Mg$_2$Y intermetallic (I4/mmm) was studied in LDA, where its bulk modulus K equals 43 GPa.

ReAlSn (I4mm) was studied in SOGGA, where its bulk modulus K equals 185 GPa.

Within PBEsol, SrNiGeZn$_2$ (Cmcm) is found to have a bulk modulus K of 73 GPa.

GaAlBP$_3$ (Imm2) was studied in PET-MAD-S 1.6 (machine-learned potential), where its bulk modulus K equals 101 GPa.